Calculated properties

Formula & Space group & System & Theory & Remark & Result \\
\hline
ZrHf$_3$C$_2$N$_2$ & C2/m, No. 12 & - & HSE06 & - & calculated energy gap 0.00 eV \\
Pt$_3$SrP & C2/m, No. 12 & substitutional K impurity at the Sr site, 1 in 6 & r²SCAN & - & cell parameter a 8.293 Å; lattice parameter b 8.280 Å; unit-cell edge length c 5.385 Å \\
chalcopyrite copper gallium selenide & - & substitutional As impurity at the Se site, 1 in 16 & HSE06 & doubtful: it includes the strain energy of another functional's geometry & substitution energy 1.66 eV \\
V$_3$Ti$_3$C$_5$N & P4/mmm, No. 123 & substitutional P impurity at the C site (site 3 of 3), 1 in 20 & r²SCAN & doubtful: the cells may be in different spin or electronic states, so their differences needn't come from the stated change & substitution energy 1.69 eV \\
GaInBa$_2$O$_5$ & Ima2, No. 46 & substitutional Hg impurity at the Ga site, 1 in 4 & r²SCAN & doubtful: the moment doesn't fit the electron count, so bands are partly filled on this k-mesh & net spin magnetic moment per cell 0.778 μB; maximum local spin moment 0.071 μB \\
PdEuKO$_3$ & C2/m, No. 12 & (100) face, 12.6 Å film & HSE06 & - & CBM depth below vacuum 2.14 eV \\
Cs2CuBrCl6 & I4/mmm & I substituting for Br, 1 in 4 & SCAN+rVV10 & - & calculated largest spacing between adjacent energy levels near the Fermi level 1.212 eV \\
PtCo$_2$Ir & P4/nmm, No. 129 & - & PBEsol+DMFT & - & calculated energy gap 0.00 eV \\